Formula & Space group & System & Method & Remark & Result \\
\hline
Zr$_3$RuFe$_2$ & P4/mmm, No. 123 & - & DFT-r2SCAN & - & DOS within ~0.4 eV of E$_F$ 0.753 states/eV per atom; spin polarisation near the Fermi level -28.31 %; maximum atom-resolved spin moment 1.885 μ_B \\
Ag3O & P-31m & - & MS0 & - & DOS within ~0.4 eV of E$_F$ 0.195 states/eV per atom \\
La$_2$CoPdC & P4/mmm, No. 123 & Zn replacing Pd, substituted fraction x = 1/6 & DFT (LDA) & - & DOS within ~0.4 eV of E$_F$ 0.592 states/eV per atom \\
Y$_3$Mg$_2$Ga & C2/m, No. 12 & - & BLYP & - & DOS within ~0.4 eV of E$_F$ 0.884 states/eV per atom \\
Hf$_5$Si$_3$ & P6$_3$/mcm, No. 193 & Bi replacing Si, substituted fraction x = 1/12 & DFT-HSE06 & - & DOS within ~0.4 eV of E$_F$ 0.390 states/eV per atom \\
Sr$_3$Nb$_2$O$_7$ & I4/mmm, No. 139 & Ta replacing Nb, substituted fraction x = 1/4 & r2SCAN+D3(BJ)-ATM & - & DOS within ~0.4 eV of E$_F$ 0.231 states/eV per atom \\
Ga2AlN2As & Imm2 & In substituting for Al, 1 in 5 & r2SCAN+D4 & - & DOS within ~0.4 eV of E$_F$ 0.071 states/eV per atom \\
Au$_4$Ga$_3$Sn$_3$ & P3m1, No. 156 & - & r2SCAN+SOC & doubtful & DOS within ~0.4 eV of E$_F$ 0.338 states/eV per atom \\
ScPt$_3$Al$_2$ & P6$_3$/mmc, No. 194 & neutral Sc-on-Al antisite, 48-site supercell & DFT-PBEsol & - & DOS within ~0.4 eV of E$_F$ 0.295 states/eV per atom \\
AuCu$_5$Zn$_2$ & Pbam, No. 55 & neutral missing Zn atom, 32-site supercell & DFT-HSE06 & - & DOS within ~0.4 eV of E$_F$ 0.223 states/eV per atom \\
V4Cr3Ru & Pmmm & - & rMS-RPBEl & - & DOS within ~0.4 eV of E$_F$ 0.672 states/eV per atom \\
HfTi$_2$In & P4/mmm, No. 123 & - & r2SCAN+rVV10 & - & DOS within ~0.4 eV of E$_F$ 1.089 states/eV per atom \\
Rh$_2$Cu & P$\bar{3}$m1, No. 164 & neutral missing Cu atom, 27-site supercell & DFT-PBEsol & - & DOS within ~0.4 eV of E$_F$ 1.233 states/eV per atom \\
VPd3 & Pm-3m & Y substituting for V, 1 in 8 & optB88-vdW & - & DOS within ~0.4 eV of E$_F$ 0.952 states/eV per atom; spin polarisation near the Fermi level 67.15 %; total spin magnetic moment of the cell 8.443 μ_B; maximum atom-resolved spin moment 1.429 μ_B \\
Ba5RhAu2 & Pbam & neutral Au vacancy, 32-atom cell & r2SCAN+SOC & - & DOS within ~0.4 eV of E$_F$ 0.700 states/eV per atom \\
TiPt4Se5Te5 & P3m1 & - & r2SCAN+D3(BJ) & - & DOS within ~0.4 eV of E$_F$ 0.372 states/eV per atom; spin polarisation near the Fermi level 11.28 %; maximum atom-resolved spin moment 0.183 μ_B \\
Sn$_3$Si$_5$ & P3m1, No. 156 & Al replacing Si (site 4 of 5), dopant: Al, 20% & DFT-r2SCAN & - & DOS within ~0.4 eV of E$_F$ 0.212 states/eV per atom \\
Y$_3$Ru$_3$Ga$_8$ & C2/m, No. 12 & - & DFT-PBEsol & - & DOS within ~0.4 eV of E$_F$ 0.532 states/eV per atom \\
Co$_3$Ni$_4$Al$_7$ & Pm, No. 6 & - & DFT (LDA) & - & DOS within ~0.4 eV of E$_F$ 0.546 states/eV per atom \\
Ti$_4$Ni$_2$P$_3$ & Amm2, No. 38 & Ta replacing Ti (site 1 of 3), substituted fraction x = 1/16 & DFT-HSE06 & - & DOS within ~0.4 eV of E$_F$ 0.349 states/eV per atom \\
Hf$_2$VC$_3$ & P$\bar{3}$m1, No. 164 & B replacing C (next to 3 Hf and 3 V), substituted fraction x = 1/12 & MS-PBEl & - & DOS within ~0.4 eV of E$_F$ 0.312 states/eV per atom \\
Pt$_2$Si$_3$ & P6$_3$/mmc, No. 194 & - & DFT-HSE06 & - & DOS within ~0.4 eV of E$_F$ 0.226 states/eV per atom \\
VCo6Ge & P4/mmm & Si substituting for Ge, 1 in 4 & DFT-PBEsol & - & DOS within ~0.4 eV of E$_F$ 1.271 states/eV per atom; spin polarisation near the Fermi level -34.54 %; total spin magnetic moment of the cell 17.92 μ_B; maximum atom-resolved spin moment 1.467 μ_B \\
Y$_2$Ir$_4$RhB$_4$ & Fmmm, No. 69 & neutral missing Y atom, 33-site supercell & r2SCAN+SOC & - & DOS within ~0.4 eV of E$_F$ 0.170 states/eV per atom \\
NiGaSnSiO$_6$ & R3, No. 146 & - & optB86b-vdW+SOC & - & DOS within ~0.4 eV of E$_F$ 0.338 states/eV per atom; maximum atom-resolved spin moment 1.464 μ_B; highest atom-resolved orbital moment m$_L$ in absolute value 0.137 μ_B \\
Pd6S & P-31c & Sn substituting for Pd, 1 in 36 & DFT-r2SCAN & - & DOS within ~0.4 eV of E$_F$ 0.552 states/eV per atom \\
Sc$_2$SeS & P6$_3$/mmc, No. 194 & neutral missing S atom, 32-site supercell & HSE03 & doubtful: the average over energy may be far from the value at the Fermi level itself, and can even change the other way & DOS within ~0.4 eV of E$_F$ 0.402 states/eV per atom \\
SrAuAs & P-6m2 & neutral As interstitial, 36-atom cell & DFT-r2SCAN & doubtful & DOS within ~0.4 eV of E$_F$ 0.152 states/eV per atom \\
Ba3Au9Sn2 & C2/m & - & DFT-HSE06 & - & DOS within ~0.4 eV of E$_F$ 0.285 states/eV per atom \\
PtPd12Bi3 & P4/mmm & neutral Pt-on-Pd antisite (site 2 of 5), 32-atom cell & DFT-r2SCAN & - & DOS within ~0.4 eV of E$_F$ 0.698 states/eV per atom \\
Nb$_2$Ge & I4/mcm, No. 140 & neutral N interstitial, 24-site supercell & DFT-PBEsol & - & DOS within ~0.4 eV of E$_F$ 0.653 states/eV per atom \\
SrHfCu$_4$Al$_2$ & P$\bar{6}$m2, No. 187 & Zn replacing Cu (7-fold site), substituted fraction x = 1/16 & DFT-r2SCAN & - & DOS within ~0.4 eV of E$_F$ 0.409 states/eV per atom \\